crystal & case & method & remark & result \\
\hline
Mo(HI)(NH)I3* → Mo(NH)I3* + HI* on the Mo/N-terminated β-Mo2N(001) surface & - & harmonic transition-state theory on r2SCAN+rVV10//rev-vdW-DF2 & the same calculation in rev-vdW-DF2 missed its lab check on barriers; the program warned about an electronic state; only an estimate, as no saddle converged & log10 of the forward rate constant in s⁻¹ (200 °C) 9.5; log10 of the forward rate constant in s⁻¹ (300 °C) 10.0; log10 of the forward rate constant in s⁻¹ (400 °C) 10.3; log10 of the backward rate constant in s⁻¹ (300 °C, per site at unit coverages) 6.6 \\
amorphous indium gallium oxide with an atomic In:Ga ratio of 3:1 & Ga atom (with a share of the trapped electrons; neighbours O at 1.84, 1.90 and 1.99 Å; nearest metal In at 2.82 Å; 1.6 Å from the defect) at an O vacancy holding one H (charge -1; as H on metal; the missing O was bonded to 4 In; nearest metals Ga at 1.6 Å, In at 2.2 Å, In at 2.3 Å, In at 2.6 Å and In at 3.7 Å) & HSE06 on r2SCAN geometries & such values missed their lab check; a learned potential made the glass; it may ionize in a larger cell; metals trap two of the electrons, and in HSE06 such forms are almost never as stable as charge +1; the sign means little, as η is near 1 & quadrupole coupling C_Q of ⁷¹Ga 25.7 MHz; field-gradient asymmetry η 0.91 \\
non-crystalline Nb2O5 & one Ne atom, at one cell's lowest site, centred 2.88 Å from the nearest atom of the undisturbed glass, closest contact Ne to O 2.89 Å, at rest & r2SCAN+rVV10 & a learned potential made the glass & Bader charge of Ne -0.02 e; largest displacement of an atom of the glass 0.01 Å; strain energy of the glass 0.00 eV \\
single gas-phase pair of neutral V and Nb atoms & lowest electronic state found & scalar-relativistic r2SCAN & - & energy of the next electron configuration found above the lowest (1.3 Å apart) 1 eV; energy of the next electron configuration found above the lowest (1.4 Å apart) 0.36 eV; energy of the next electron configuration found above the lowest (1.5 Å apart) 0.17 eV; energy of the next electron configuration found above the lowest (1.6 Å apart) 0.11 eV; energy of the next electron configuration found above the lowest (1.8 Å apart) 0.04 eV \\